1. TiV4S8 [P6_3/mmc]: DFT (r2SCAN) enthalpy of formation -1.22 eV per atom
2. CoAsO4 [I4_1md]: r2SCAN+U enthalpy of formation -1.30 eV per atom